We ran GGA-PBEsol on a (110)-oriented surface of Zn4TaZr5 (P4/mmm) (4.7-Å-thick slab) (remark: doubtful) and found that its electronic density of states near the Fermi level (within about 0.2 eV) is 1.273 states/eV per atom. We ran r²SCAN on the (10-10) surface of Ca4RhAg3 (R-3m) (7.3 Å film) (remark: doubtful) and found that its electronic density of states near the Fermi level (within about 0.2 eV) is 0.363 states/eV per atom.